Calculated properties

At the PBEsol level, a neutral Mo antisite on the Zr site in Ti2ZrMoC4 (R3m) (32-site supercell, all Δμ = 0 relative to the elemental phases) shows a formation enthalpy of 1.78 eV.
At the HSE06 level, Sc substituting for Mo in cubic perovskite BaMoO3 (Pm-3m) (1 in 8) (remark: doubtful: it includes the strain energy of another functional's geometry) shows a substitution energy of -5.40 eV.
According to HSE06, Cl incorporated on the F sublattice in RbBaRhF6 (F-43m) (4.17% Cl substitution) has a theoretical maximum gap around the Fermi energy of 4.317 eV and a theoretical electronic gap between occupied and empty levels of 4.317 eV.
According to r2SCAN-L, a neutral Al antisite on the Ag site in Ta2AgAl3 (P63/mmc) (36-site supercell, all Δμ = 0 relative to the elemental phases) (remark: doubtful: it includes the strain energy of another functional's geometry) has a formation enthalpy of -0.39 eV.
According to r2SCAN+D3(BJ)-ATM, Mo substituting for Ta in Ca2LaTaO6 (R-3) (1 in 7) has a total spin magnetic moment of the cell of 1 μ_B and a highest spin magnetic moment among all atomic sites of 0.575 μ_B.
According to HSE06, N incorporated on the C sublattice in Zr4RuAlC2 (P-6m2) (substitution level 1/8) (remark: doubtful: the cells may differ in a second way, such as a distortion that only some of them made, so their differences needn't come from the stated change) has a DOS within ~0.4 eV of EF of 0.387 states/eV per atom.
At the r²SCAN level, the (11-20) surface of BaThSb2 (R-3m) (11.5 Å slab) shows an EA of 3.29 eV.
According to PBEsol+U, Pt substituting for Mg in Mg2SiO4 (Fd-3m) (1 in 16) has a total spin magnetic moment of the cell of 1.999 μ_B and a highest spin magnetic moment among all atomic sites of 1.252 μ_B.